Y2ReC2 (Pnma), r2SCAN structure, axes b < a < c; r2SCAN + SOC; specific Sharvin conductance, (111) plane 0.271 ×10¹⁵ S/m²